{"compound": "Cu", "space_group": "Fm-3m", "system": "As on Cu's site at the top of the slip by 1/2[1-10] on (110)", "method": "r²SCAN", "Bader charge on As at the site closest to the fault plane [e]": -0.35, "distance between arsenic and its closest atom, for As on the site nearest the fault plane [Å]": 2.357, "Bader charge on As in the bulk-like region far from the fault [e]": -0.37, "As nearest-neighbour distance far from the fault plane [Å]": 2.565, "relaxation volume Ω_rel in the bulk-like region distant from the fault [Å^3]": 4.9}
{"compound": "β-Si3N4", "system": "As_Si, charge -3, atom: As with 2 N at 1.94 to 1.95 Å and 1 Si at 2.39 Å, part of the defect", "method": "r²SCAN", "ground-state Bader charge of As [e]": 0.36}
{"compound": "bare (001) surface of C54-TiSi2", "system": "As atom (in AsH2; bonded to 2 H, and to Si and Ti of the surface) of reacted AsH3 (split into AsH2 (on Si and Ti) and H (on Si and Ti)), coverage 0.64 per nm²", "method": "r²SCAN on r²SCAN+rVV10 geometries", "remark": "the thin slab distorts; the surface is metastable, as it has a lower form; other products may be lower", "ground-state Bader charge of As [e]": -0.06, "Bader atomic charge q(As) in the core-hole final state, hole charge counted [e]": -0.19, "Bader electrons gained by the adsorbate upon core-hole creation (overestimates the charge transfer)": 0.75}
{"compound": "GaAs(100)-(2×2), ending in As-S pairs", "system": "surface As atom (bonded to S and 2 Ga; level with the surface's top heavy atom; one of 4 alike)", "method": "r²SCAN on r²SCAN+rVV10 geometries", "ground-state Bader charge of As [e]": -0.10, "Bader atomic charge q(As) in the core-hole final state, hole charge counted [e]": -0.21}